First-principles data

Calculations on an O atom (bonded to 3 In; 3.49 Å from the defect) at interstitial H (charge -1; as H on metal; nearest metals In at 1.8 Å, In at 1.9 Å, Ga at 2.6 Å, Ga at 3.0 Å and Ga at 3.1 Å) in amorphous In-Ga oxide (In:Ga = 1:2) with r2SCAN (remark: such values missed their lab check; a learned potential made the glass; usually not the lowest form at this charge; includes a lasting rearrangement of the glass) yield a quadrupole coupling C_Q of ¹⁷O of 2.84 MHz and a field-gradient asymmetry η of 0.69.

With r2SCAN, we obtain for an O atom (bonded to 2 In and 1 Zn; to 2 In and 2 Zn without the defect; 2.77 Å from the defect) at an O vacancy (charge +2; the missing O was bonded to 3 In and 1 Zn; nearest metals In at 2.3 Å, In at 2.3 Å, In at 2.4 Å, Zn at 2.8 Å and Zn at 3.3 Å) in a-InGaZnO (In:Ga:Zn = 2:1:3) (remark: such values missed their lab check; a learned potential made the glass) a quadrupole coupling C_Q of ¹⁷O of 4.92 MHz and a field-gradient asymmetry η of 0.44.

With HSE06 on r²SCAN geometries, we obtain for an O atom (bonded to 1 In and 3 Zn at 1.94 to 2.16 Å) in In-Zn-O in the amorphous phase (In:Zn at. ratio 1:5) (non-defective cell, melt-quench realization 4) (remark: such values missed their lab check; a learned potential made the glass) a quadrupole coupling C_Q of ¹⁷O of -2.86 MHz.

Calculations on an O atom (bonded to 1 In and 2 Ga; 3.97 Å from the defect) at interstitial H (charge +1; as a hydroxyl; nearest metals Ga at 2.5 Å, In at 2.7 Å, Zn at 2.8 Å, Ga at 3.1 Å and In at 3.1 Å) in a-InGaZnO (In:Ga:Zn = 3:2:1) with LAK on r²SCAN geometries (remark: such values missed their lab check; a learned potential made the glass; includes a lasting rearrangement of the glass) yield a quadrupole coupling C_Q of ¹⁷O of 4.56 MHz.